DFT results

the (0001) Se2SnTa surface in P-6m2, no. 187 was studied in RPBE, where its ΔE_CO* (RPBE) equals -0.01 eV, its ΔE_COOH* (RPBE) equals 0.16 eV and its E_ads(CO) − E_ads(COOH) (RPBE) equals -0.17 eV.